With MACE-MPA-0 (machine-learned potential), we obtain for CaTa2Pb2 (P4/nmm) a single-crystal elastic constant C11 of 62.32 GPa, a single-crystal elastic constant C12 of 109.9 GPa, a single-crystal elastic constant C13 of 61.69 GPa, a single-crystal elastic constant C33 of 152.3 GPa and a single-crystal elastic constant C44 of 42.11 GPa.